Simulation summary

| formula | space group | system | theory | remark | result | observed |
|---|---|---|---|---|---|---|
| beta-BMn | - | (001)-oriented surface, 4.1 Å film | PBE | doubtful | vacuum work function 4.71 eV | - |
| C4MoSi3 | P3m1, #156 | - | PBE | doubtful: the average over energy may be far from the value at the Fermi level itself, and can even change the other way | electronic DOS in a window of about ±0.4 eV centered on the Fermi energy 0.240 states/eV per atom | - |
| HfWO4 | Cmmm | - | PBEsol | doubtful | electronic DOS in a window of about ±0.4 eV centered on the Fermi energy 0.598 states/eV per atom | - |
| ordered Sb2Se1.5Te1.5 | P2/m, #10 | - | rev-vdW-DF2 | - | cell volume per atom 30.0 Å³/atom | - |
| RbBSe3 | P21/c | (010) surface, 6.1 Å film | PBEsol | - | surface energy γ 0.12 J m⁻² | - |
| AsGa | R-3m, #166 | (0001)-oriented surface, 20.0 Å film | LDA | doubtful: it includes the strain energy of another functional's geometry | surface energy γ 1.35 J m⁻² | AsGa (F-43m): surface energy 0.87 J/m² ((110) face, fracture energy, fracture experiments) |
| tetragonal rutile O2Sn | - | (001)-oriented surface, 8.0 Å film | PBEsol+D3(BJ) | - | ionization energy 6.46 eV | O2Sn (P42/mnm): ionisation energy 8.6 eV |
| orthorhombic LiO2 | - | - | PBE | - | electronic DOS in a window of about ±0.4 eV centered on the Fermi energy 0.545 states/eV per atom | - |